Task: estimate the r2SCAN result for triclinic H2 In1 Np1 O6 (space group P-1).
Answer: Np 5f PDOS per atom integrated over occupied states 3.5, occupied Np 5f band center relative to the valence band maximum -2.09 eV, O 2p PDOS per atom integrated over occupied states 4.6, occupied O 2p band center relative to the valence band maximum -2.48 eV, H 1s PDOS per atom integrated over occupied states 0.3 and occupied H 1s band center relative to the valence band maximum -5.49 eV

Task: estimate the r2SCAN result for Ir3PdGa4 (space group P4/mmm).
Answer: Ga 4p PDOS per atom integrated over occupied states 2.1 and centroid of the occupied Ga 4p PDOS (EF = 0) -5.37 eV

Task: estimate the r2SCAN result for tetragonal Cu2 Gd1 La1 O2 Te2 (space group P4mm).
Answer: La 5d PDOS per atom integrated over occupied states 1.4, occupied La 5d band center relative to the valence band maximum -4.51 eV, La 4f PDOS per atom integrated over occupied states 0.2, occupied La 4f band center relative to the valence band maximum -3.43 eV, Gd 5d PDOS per atom integrated over occupied states 1.4 and occupied Gd 5d band center relative to the valence band maximum -4.52 eV

Task: estimate the r2SCAN+rVV10 result for orthorhombic Bi2 Na1 Rb2 Zn1 (space group Ibam).
Answer: Bi 6p PDOS per atom integrated over occupied states 4.4 and centroid of the occupied Bi 6p PDOS (EF = 0) -1.26 eV

Q: What does r2SCAN give for Au2InGa2 (space group P63/mmc)?
A: The Au 5d PDOS per atom integrated over occupied states is 9.5, the centroid of the occupied Au 5d PDOS (EF = 0) is -5.36 eV, the In 5s PDOS per atom integrated over occupied states is 1.3, the centroid of the occupied In 5s PDOS (EF = 0) is -5.30 eV, the In 5p PDOS per atom integrated over occupied states is 2.0 and the centroid of the occupied In 5p PDOS (EF = 0) is -3.56 eV.

Q: What does r2SCAN+rVV10 give for C17H15NO5 (space group P-1)?
A: The N 2p PDOS per atom integrated over occupied states is 1.9 and the occupied N 2p band center relative to the valence band maximum is -7.65 eV.

Task: estimate the r2SCAN result for Ni8GeAs2 (space group C2/m).
Answer: As 4s PDOS per atom integrated over occupied states 1.6, centroid of the occupied As 4s PDOS (EF = 0) -12.86 eV, As 4p PDOS per atom integrated over occupied states 3.8 and centroid of the occupied As 4p PDOS (EF = 0) -5.54 eV

Task: estimate the r2SCAN result for orthorhombic Nb1 Ru1 Ti1 (space group Cmcm).
Answer: Ti 3d PDOS per atom integrated over occupied states 2.7, centroid of the occupied Ti 3d PDOS (EF = 0) -2.30 eV, Nb 4d PDOS per atom integrated over occupied states 4.3, centroid of the occupied Nb 4d PDOS (EF = 0) -2.29 eV, Ru 4d PDOS per atom integrated over occupied states 7.3 and centroid of the occupied Ru 4d PDOS (EF = 0) -2.90 eV

Task: estimate the r2SCAN+rVV10 result for rhombohedral S4 Se2 Ta2 V1 (space group R3m).
Answer: Ta 5d PDOS per atom integrated over occupied states 3.8, V 3d PDOS per atom integrated over occupied states 3.8, centroid of the occupied V 3d PDOS (EF = 0) -2.03 eV, Se 4p PDOS per atom integrated over occupied states 4.4, centroid of the occupied Se 4p PDOS (EF = 0) -2.87 eV and S 3p PDOS per atom integrated over occupied states 4.4

Task: estimate the r2SCAN+rVV10 result for rhombohedral Br6 In2 Mg1 Sn1 (space group R3).
Answer: In 5s PDOS per atom integrated over occupied states 2.0, occupied In 5s band center relative to the valence band maximum -2.16 eV, In 5p PDOS per atom integrated over occupied states 0.8, Sn 5s PDOS per atom integrated over occupied states 2.0, occupied Sn 5s band center relative to the valence band maximum -4.82 eV and Sn 5p PDOS per atom integrated over occupied states 1.4

Q: What does r2SCAN give for La6Al2SiS14 (space group P3)?
A: The La 5d PDOS per atom integrated over occupied states is 1.7, the La 4f PDOS per atom integrated over occupied states is 0.2, the occupied La 4f band center relative to the valence band maximum is -1.44 eV, the Al 3p PDOS per atom integrated over occupied states is 1.7, the Si 3p PDOS per atom integrated over occupied states is 2.2 and the S 3p PDOS per atom integrated over occupied states is 4.7.

Q: What does r2SCAN give for cubic B1 Ni6 Sn2 (space group Fm-3m)?
A: The Ni 3d PDOS per atom integrated over occupied states is 8.9, the centroid of the occupied Ni 3d PDOS (EF = 0) is -2.18 eV, the Sn 5s PDOS per atom integrated over occupied states is 1.4, the centroid of the occupied Sn 5s PDOS (EF = 0) is -8.69 eV, the Sn 5p PDOS per atom integrated over occupied states is 2.9 and the centroid of the occupied Sn 5p PDOS (EF = 0) is -4.53 eV.

Task: estimate the r2SCAN result for tetragonal Cu1 La3 Pd2 (space group P4/mmm).
Answer: Cu 3d PDOS per atom integrated over occupied states 9.7 and centroid of the occupied Cu 3d PDOS (EF = 0) -3.07 eV

Task: estimate the r2SCAN result for tetragonal Ga1 Zn1 Zr6 (space group P4/mmm).
Answer: Ga 4p PDOS per atom integrated over occupied states 2.5 and centroid of the occupied Ga 4p PDOS (EF = 0) -2.26 eV

Q: What does r2SCAN+rVV10 give for monoclinic Ba6 Bi2 I3 Sb1 (space group C2/m)?
A: The Ba 5p PDOS per atom integrated over occupied states is 6.0, the occupied Ba 5p band center relative to the valence band maximum is -13.39 eV, the Bi 6s PDOS per atom integrated over occupied states is 1.8, the occupied Bi 6s band center relative to the valence band maximum is -8.94 eV, the Bi 6p PDOS per atom integrated over occupied states is 5.0 and the occupied Bi 6p band center relative to the valence band maximum is -0.41 eV.

Q: What does r2SCAN give for LiSrAlF6 (LiSAF)?
A: The Al 3p PDOS per atom integrated over occupied states is 0.5, the occupied Al 3p band center relative to the valence band maximum is -2.60 eV, the F 2p PDOS per atom integrated over occupied states is 5.7 and the occupied F 2p band center relative to the valence band maximum is -1.27 eV.

Q: What does r2SCAN give for CaGa8 (space group I4/mmm)?
A: The Ga 4s PDOS per atom integrated over occupied states is 1.3, the centroid of the occupied Ga 4s PDOS (EF = 0) is -5.42 eV, the Ga 4p PDOS per atom integrated over occupied states is 1.9 and the centroid of the occupied Ga 4p PDOS (EF = 0) is -4.06 eV.

Task: estimate the r2SCAN result for cubic Ag2 In1 Sm1 (space group Fm-3m).
Answer: Sm 5d PDOS per atom integrated over occupied states 2.4, centroid of the occupied Sm 5d PDOS (EF = 0) -2.22 eV, Ag 4d PDOS per atom integrated over occupied states 9.7, centroid of the occupied Ag 4d PDOS (EF = 0) -5.07 eV, In 5s PDOS per atom integrated over occupied states 1.2 and centroid of the occupied In 5s PDOS (EF = 0) -5.81 eV

Q: What does r2SCAN give for triclinic O7 Sb1 Y3 (space group P-1)?
A: The O 2p PDOS per atom integrated over occupied states is 5.0 and the occupied O 2p band center relative to the valence band maximum is -1.86 eV.

Q: What does r2SCAN+rVV10 give for monoclinic I6 In2 Sn1 Tl2 (space group C2/m)?
A: The Tl 6s PDOS per atom integrated over occupied states is 2.0, the occupied Tl 6s band center relative to the valence band maximum is -4.66 eV, the Tl 6p PDOS per atom integrated over occupied states is 1.0, the In 5s PDOS per atom integrated over occupied states is 2.0, the occupied In 5s band center relative to the valence band maximum is -2.83 eV and the In 5p PDOS per atom integrated over occupied states is 1.0.

Q: What does r2SCAN+rVV10 give for monoclinic Bi3CmS6 (space group P21/m)?
A: The S 3p PDOS per atom integrated over occupied states is 4.7 and the occupied S 3p band center relative to the valence band maximum is -2.37 eV.

Q: What does r2SCAN give for tetragonal Au1 Ca1 Cu1 Ga2 (space group I-4m2)?
A: The Cu 3d PDOS per atom integrated over occupied states is 9.7, the centroid of the occupied Cu 3d PDOS (EF = 0) is -3.04 eV, the Au 5d PDOS per atom integrated over occupied states is 9.6, the centroid of the occupied Au 5d PDOS (EF = 0) is -5.25 eV, the Ga 4s PDOS per atom integrated over occupied states is 1.4 and the centroid of the occupied Ga 4s PDOS (EF = 0) is -6.65 eV.

Q: What does r2SCAN give for orthorhombic Mn5 Pd1 Pt6 (space group Immm)?
A: The Mn 3d PDOS per atom integrated over occupied states is 5.5, the centroid of the occupied Mn 3d PDOS (EF = 0) is -3.13 eV, the Pd 4d PDOS per atom integrated over occupied states is 9.3, the centroid of the occupied Pd 4d PDOS (EF = 0) is -2.76 eV, the Pt 5d PDOS per atom integrated over occupied states is 9.1 and the centroid of the occupied Pt 5d PDOS (EF = 0) is -3.35 eV.

Q: What does r2SCAN+U+rVV10 give for trigonal Cl6 Rb1 Tl1 W1 (space group P-31c)?
A: The Rb 4p PDOS per atom integrated over occupied states is 6.0, the occupied Rb 4p band center relative to the valence band maximum is -9.57 eV, the Tl 6s PDOS per atom integrated over occupied states is 2.0, the occupied Tl 6s band center relative to the valence band maximum is -3.63 eV, the Tl 6p PDOS per atom integrated over occupied states is 0.7 and the W 5d PDOS per atom integrated over occupied states is 4.2.